Calculated properties

Formula; Case; Method; Remark; Passivation reaction energy (negative if exothermic) exchanging atoms with N2 molecules and Si (Fermi level at mid-gap of Si0.5Ge0.5) [eV]
Si dangling bond (backed by two Si and one Ge) with N in place of the Si near the interface of SiO2 on Si0.5Ge0.5(001) strained to Si; 0.8 Å deep in Si0.5Ge0.5, measured from interface 2; HISS; "one site in one model; not checked against measurements"; 0.07